Computed values

Crystal, Symmetry, Functional, Lowest optical phonon at the zone centre (negative if imaginary) [cm⁻¹], Mean electronic relative permittivity, Long-wavelength refractive index (mean over directions), Birefringence (extraordinary less ordinary index)
HfZr3O8, P-42m, DFT-r2SCAN, 84.49, 4.989, 2.233, -0.126
TiSiO4, No. 216, DFT-PBEsol, 19.06, 2.597, 1.612, 0.000